Computed values

According to rev-vdW-DF2, the band of the O-H stretch of hydrogen-bonded OH bonded to Hf and Si (one mode per cell) at the reacting site before the step O-HfBr3* + H → O-HfBr2* + HBr (earlier: HfBr4 binds at O-H and loses Br as HBr) on α-cristobalite SiO2(101) with a single-silanol density of 4.9 nm⁻² (slab model with a cell area of 1.6 nm²) (remark: such values missed their lab check in r2SCAN+rVV10) has an ω_harm of 3368 cm-1.

At the rev-vdW-DF2 level, the band of the twist of CH2 bonded to two C (mixed with the rock of CH3 bonded to C; one mode per cell) at the reacting site after the step O-H* + Ru(EtCp)(dmpd) → O-Ru(EtCp)* + Hdmpd (dmpd = 2,4-dimethylpentadienyl) on hydroxylated (-111) surface of monoclinic HfO2 with 2.3 terminal OH/nm² and 2.3 bridging OH/nm² (slab model with a cell area of 1.3 nm²) (remark: such values missed their lab check in r2SCAN+rVV10; the product may have lower forms) shows an ω_harm of 1253 cm-1.

At the HSE06 level, N on S's site next to interstitial H in 2H-WS2 [P63/mmc] (2H polytype, at the measured lattice, charge 0, C3v symmetry, local vibrational mode: the 3rd highest of 4) shows a harmonic vibrational wavenumber of 638 cm-1.

According to rev-vdW-DF2, the band of the antisymmetric deformation of CH3 bonded to Si (6 modes per cell) at the reacting site after the step O-H* + SiMe3(NMe2) → O-SiMe3* + HNMe2 on (0001) surface of β-Si3N4 bearing 6.0 OH and 6.0 NH per square nanometer (slab model with a cell area of 1.5 nm²) (remark: such values missed their lab check in r2SCAN+rVV10; the product may have lower forms) has an intensity-weighted band center in the harmonic approximation of 1416 cm-1.

At the r2SCAN+rVV10 level, the band of the Ir-F stretch of F bonded to Ir (one mode per cell) at the reacting site before the step F* + H* → HF (earlier: HF dissociates at a bond to H) on clean (111) surface of iridium (slab model with a cell area of 1.0 nm²) (remark: such values missed their lab check in r2SCAN+rVV10) shows an ω_harm of 539 cm-1 and a harmonic vibrational frequency upon H-to-D isotopic substitution of 539 cm-1.

According to rev-vdW-DF2, the band of the Mo-C stretch of CH bonded to two C and Mo (mixed with the symmetric Mo-C stretch of CH bonded to two C and two Mo; one mode per cell) at the reacting site after the step C5H5* → C5H4* + H* (earlier: Cp is adsorbed alone) on clean (110) surface of molybdenum (slab model with a cell area of 1.1 nm²) (remark: such values missed their lab check in r2SCAN+rVV10; the product may have lower forms) has an ω_harm of 338 cm-1.

According to rev-vdW-DF2, the band of the Si-H stretch of SiH bonded to three Si (2 modes per cell) at the reacting site after the step SiHCl3(g) → SiHCl2* + Cl* (at two neighbouring top atoms (bare Si and bare Si)) on H-terminated Si(111) (apart from the reaction site) (slab model with a cell area of 1.2 nm²) (remark: the product may have lower forms) has an intensity-weighted band center in the harmonic approximation of 2109 cm-1.

At the r2SCAN level, a P self-interstitial in InP (indium phosphide) (charge -1, C2 symmetry, local vibrational mode: the 4th highest of 4 found about its light atoms, in a phonon gap) (remark: its lab check passed, but had no case like this; may depend on the cell's size and k-points) shows a harmonic vibrational wavenumber of 234 cm-1.

At the r2SCAN level, F in an interstitial position neighboring P replacing N in GaN (gallium nitride) (charge -1, Cs symmetry, local vibrational mode: the 2nd highest of 9, mostly of atoms other than the defect's F) (remark: the structure may be metastable in r2SCAN) shows a harmonic vibrational wavenumber of 801 cm-1.

According to r2SCAN+rVV10, the band of the bend of OH bonded to two Zn (the lower in wavenumber of 2 such; one mode per cell) at the reacting site before the step O-H* + O-SiH3* → (O)2SiH2* + H2 (earlier: SiH3(NiPr2) binds at O-H and loses NiPr2 as HNiPr2) on amorphous InGaZnO4 slab bearing 6.9 OH per square nanometer of surface (slab model with a cell area of 1.2 nm²) (remark: such values missed their lab check in r2SCAN+rVV10; one small patch, and a learned potential made the glass; less sure, as it couples to atoms that were held) has an ω_harm of 700 cm-1 and a harmonic vibrational frequency upon H-to-D isotopic substitution of 515 cm-1.

According to r2SCAN+rVV10, the band of the rock of CH3 bonded to N (mixed with the antisymmetric N-C stretch of CH3 bonded to N; the 3rd highest in wavenumber of 3 such; 2 modes per cell) at the reacting site before the step NMe2* + H* → HNMe2 (earlier: HNMe2 dissociates at a bond to H) on clean (0001) surface of ruthenium (slab model with a cell area of 1.0 nm²) (remark: such values missed their lab check in r2SCAN+rVV10) has an intensity-weighted band center in the harmonic approximation of 1052 cm-1 and a harmonic vibrational frequency upon H-to-D isotopic substitution of 818 cm-1.

At the r2SCAN+rVV10 level, the band of the Al-O stretch of OH bonded to two Al (one mode per cell) at the reacting site after the step O-HfCl3* + H2O → O-HfCl2(OH)* + HCl (earlier: HfCl4 binds at O-H and loses Cl as HCl) on hydroxyl-covered (0001) face of alpha-Al2O3 with 15.3 bridged OH groups/nm² (slab model with a cell area of 1.4 nm²) (remark: such values missed their lab check in r2SCAN+rVV10; the product may have lower forms; less sure, as it couples to atoms that were held) shows an ω_harm of 703 cm-1 and a harmonic vibrational frequency upon H-to-D isotopic substitution of 677 cm-1.

At the r2SCAN level, H in an interstitial position neighboring a B vacancy in zinc-blende boron arsenide (charge 0, C3v symmetry, local vibrational mode: the 2nd highest of 2, a bend or wag of H across its bond to As, 2-fold degenerate, in a phonon gap) (remark: its lab check passed, but had no case like this) shows a harmonic vibrational wavenumber of 517 cm-1, a harmonic frequency calculated in the 64-atom host supercell with one k-point of 498 cm-1 and a harmonic vibrational frequency of the deuterated defect (H → D) of 390 cm-1.

According to rev-vdW-DF2, the band of the symmetric Hf-Cl stretch of Cl bonded to Hf and Rh (one mode per cell) at the reacting site after the step HfCl4 → HfCl3* + Cl* on clean (111) surface of rhodium (slab model with a cell area of 1.0 nm²) (remark: such values missed their lab check in r2SCAN+rVV10; the product may have lower forms) has an ω_harm of 306 cm-1.

According to PBEsol at r2SCAN's lattice, H in an interstitial position neighboring C replacing B in cubic boron nitride (charge -2, C1 but nearly Cs symmetry, local vibrational mode: the 3rd highest of 3, a bend or wag of H across its bond to C) has a harmonic vibrational wavenumber of 1382 cm-1.

At the r2SCAN+rVV10 level, the band of the bend of GeH bonded to Ge and two Si (2 modes per cell) at the reacting site before the step Si-H* + Hf(NEtMe)4 → Si-Hf(NEtMe)3* + HNEtMe on H-passivated Si0.5Ge0.5(100)-2×1 surface with one H atom per dimer atom (slab model with a cell area of 1.2 nm²) (remark: one random arrangement of the alloy) shows an intensity-weighted band center in the harmonic approximation of 558 cm-1 and a harmonic vibrational frequency upon H-to-D isotopic substitution of 398 cm-1.

According to HSE06 at r2SCAN's lattice, Ge replacing Al neighboring B replacing Al in AlN (aluminum nitride) (charge +1, Cs symmetry, local vibrational mode: the highest of 2, mostly of atoms other than the defect's B, in a phonon gap) (remark: its lab check passed, but had no case like this) has a harmonic vibrational wavenumber of 607 cm-1.